Simulation summary

RPBE predicts that the (010) surface plane of orthorhombic copper germanium selenide (remark: on (010), next to Ge and Se) has an energy of O2's fragments side by side in RPBE of -0.64 eV.

RPBE gives the (10$\bar{1}$0) surface plane of Pd$_{2}$SbSn (P$\bar{6}$m2, no. 187) (remark: on the Sn side of (10−10), next to Pd and Sn) an energy of O2's fragments side by side in RPBE of -2.35 eV.